[r²SCAN+rVV10//rev-vdW-DF2] reaction (CH3)2NNH2* → N(CH3)2* + NH2* on Ir(111) precovered with 1.9 (MeCp) per nm², 1.61 nm² cell (remark: the same calculation in rev-vdW-DF2 missed its lab check on clean surfaces' barriers; any barrier to entering the layer is left out): E_TS − E(gas-phase reactant) = -1.31 eV
[RPBE//rev-vdW-DF2] elementary step CH3OH* → CH2OH* + H* on CH2CHCH2-covered Ru(0001) with 2.9 preadsorbed CH2CHCH2 per nm², 1.02 nm² cell (remark: any barrier to entering the layer is left out): E_TS − E(gas-phase reactant) = 1.36 eV
[optB88-vdW//rev-vdW-DF2] N2H4* → 2 NH2* on Cp-precovered Rh(111) (1.9 Cp/nm²), 1.57 nm² cell (remark: the same calculation in rev-vdW-DF2 missed its lab check on clean surfaces' barriers; any barrier to entering the layer is left out): E_TS − E(gas-phase reactant) = -0.83 eV
[RPBE//rev-vdW-DF2] the reaction Ru(acac)2(CO)2* → Ru(CH3C(O)CC(CH3)O)(acac)(CO)2* + H* on Al-terminated RuAl(100) precovered with 1.9 acac per nm², 1.61 nm² cell, acac: acetylacetonate (remark: any barrier to entering the layer is left out): E_TS − E(gas-phase reactant) = 0.55 eV